Computed values

With HSE06 hybrid DFT, we obtain for diffusion of interstitial gold in rock-salt magnesium oxide (singly negative) (remark: this method missed its lab check) a ΔE_m for three-dimensional migration of 0.94 eV.

Calculations on W migration by the interstitial mechanism in GaAs (zinc-blende, charge +2, unpaired electrons: 2) with r2SCAN meta-GGA (remark: The search reached its limit of time before it had tried every likely hop, so a lower path is likelier than usual; If the spin changes on the way, to 4 unpaired electrons, the barrier in r2SCAN could be as low as 1.17 eV; If the spin changes on the way, to 4 unpaired electrons, the barrier in HSE06 could be as low as 1.24 eV) yield a ΔE_m for three-dimensional migration of 1.38 eV.